Computed values

When NO adsorbed on the clean Mo(110) surface (coverage 0.89 × 10¹⁴ cm⁻², molecular state) is calculated with rev-vdW-DF2, the shortest N-Mo bond length between adsorbate and surface is 1.99 Å.